Simulation summary

MgCo₆Ga₆ in P6/mmm / PBE / E_form: -0.20 eV per atom
ordered Mg₀.₅Hg₀.₅O in Pmn2₁ / PBEsol / E_form: -1.46 eV per atom
HfZrSi₂S₈ in P422 / PBE (remark: doubtful: it includes the strain energy of another functional's geometry) / E_form: -0.92 eV per atom
TlGaSSe in P-6m2 / SevenNet-l3i5+D3(BJ) (machine-learned potential) (remark: doubtful: it relaxed to a cell whose proportions differ from the given one's by over 8%) / E_form: -0.36 eV per atom
V₂SnSiH₂ in Pmm2 / PET-OMat-S (machine-learned potential) / E_form: -0.05 eV per atom
Ta₂NbC₃ in P-3m1 / PBE / E_form: -0.65 eV per atom
Bi₂In₄SeTe₈ in Cm / r2SCAN+rVV10 (remark: doubtful: it includes the strain energy of another functional's geometry) / E_form: -0.35 eV per atom
ordered CdS₀.₆₂₅Se₀.₃₇₅ in P3m1 / PBE+D3(BJ) / E_form: -0.62 eV per atom